First-principles data

r2SCAN+rVV10 run on Te₂Cl [C2/m] finished: volume = 31.8 Å³ per atom
DFT-r2SCAN run on RuO₂F₂ [Fdd2] finished: formation energy = -1.29 eV per atom
DFT-r2SCAN run on K₂NiO₂ [I4/mmm] finished: formation energy = -1.34 eV per atom
r2SCAN+U run on Sr₂VWO₆ [I4/m] finished: density = 6.82 g/cm³, energy above competing phases = -18 meV/atom